At the r2SCAN+rVV10 level, Ba₆TeSe₃S₂ [C2/m] shows a distance to the next valence band of 0.03 eV. At the DFT-r2SCAN level, Cu(O₂)F [Pmn2₁] shows a bulk modulus of 93 GPa.